Computed values

Calculations on Al3 La2 Mn1 in R-3m, #166 with DFT-r2SCAN yield an unsigned quadrupole coupling constant (QCC) of Mn of 3.25 MHz, a highest Mn NQR frequency of 0.974 MHz, a Vzz at the Al nucleus of -1.47 ×10²¹ V/m², a η of the EFG at Al of 0.99, an unsigned quadrupole coupling constant (QCC) of Al of 5.23 MHz and a highest Al NQR frequency of 1.39 MHz.
With DFT-r2SCAN, we obtain for Cu1 Ge1 Si2 Sr2 in Fmmm, #69 an interband ε2 at 0.5 eV of 13, an interband ε2 at 0.75 eV of 14, an interband ε2 at 1 eV of 17, an interband ε2 at 1.25 eV of 8.5, an interband ε2 at 1.5 eV of 9.6 and an interband ε2 at 2 eV of 14.
With DFT-r2SCAN, we obtain for the 151Eu Mössbauer spectrum of EuNiO3 in Pnma a δIS (Eu, rel. to EuF3) of -0.2 mm/s.
Calculations on O7 P2 Sc1 in P2_1, #4 with r2SCAN shifted to the HSE06 gap yield a zero-frequency electronic refractive index of 2.98, an ion-clamped dielectric constant of 8.86, a n at 589 nm of 1.29, a birefringence Δn at long wavelengths of 1.409, a birefringence value (Δn) at λ = 589 nm of 0.218 and a direct absorption onset at α = 1 μm⁻¹ of 0.54 eV.